First-principles data

CrAg8 intermetallic (I4/mmm), neutral V_Ag center (next to 11 Ag and 1 Cr), 27-atom cell, Cr-rich / r2SCAN meta-GGA / formation energy E_f 0.9 eV
super-Cmcm indium monoantimonide, Ni_In center (site 1 of 2), 1 in 12 / DFT (PBEsol) / energy of substitution 0.7 eV
NbSe2Br2 (C2/m), sheet, 1 layer / r2SCAN+D3(BJ) / ΔH_f -0.9 eV per atom
Au12CuIn3 (P4/mmm), neutral Au vacancy (site 2 of 5), 32-atom cell, from the pure elements / PET-OMat-S (machine-learned potential) / formation energy E_f 0.1 eV
AgInSe2 (AISe) (R-3m), As_In center, 1 in 7 / HISS / theoretical largest gap near E_F 1.215 eV / theoretical energy separation between the highest filled and lowest empty states 1.215 eV [experiment: undoped AgInSe2 (I-42d): band gap 1.2 eV]
V5Se3S (Cm) / MACE-MPA-0 (machine-learned potential) / atomic volume 15 Å³ per atom
SrMg3Cu8 intermetallic (P3m1), Mn_Mg center (next to 12 Cu and 4 Mg), 1 in 9 / r2SCAN meta-GGA / a-axis length 5.012 Å / lattice parameter c 8.401 Å / avg. dopant–NN distance (16 neighbors) 2.909 Å / atomic volume change ΔΩ/Ω_0 -0.515 %
Ge2Bi2Te5 (P1), neutral Bi_Te center (site 5 of 10), 36-atom cell / HSE06 hybrid DFT / theoretical largest gap near E_F 0.321 eV / theoretical energy separation between the highest filled and lowest empty states 0.000 eV